DFT results

Task: estimate the r²SCAN+rVV10 result for a free-standing (010) film of 6 cation layers cut from polar orthorhombic (Pca21) Hf0.5Zr0.5O2 (polar axis c, Hf and Zr in alternate planes, 2×1 cell, bare, doped with 1 Ge for Hf per 53 Å² cell, dopants in the outermost cation layer) (remark: this method missed its lab check).
Answer: Ge segregation energy relative to the film center, negative when favorable -0.636 eV per Ge